When an O atom (neighbours Zn at 1.87 Å (which has 4 O), Zn at 1.94 Å (4 O), In at 2.03 Å (5 O)) in InGaZnO4 (amorphous, quench rate = 270 K/ps) (defect-free, melt-quenched sample 3) is calculated with LAK ΔSCF on r2SCAN geometries (remark: not checked against measurements; a learned potential made the glass), the ΔE_B(O 1s) with respect to the pristine-film O average is -1.12 eV.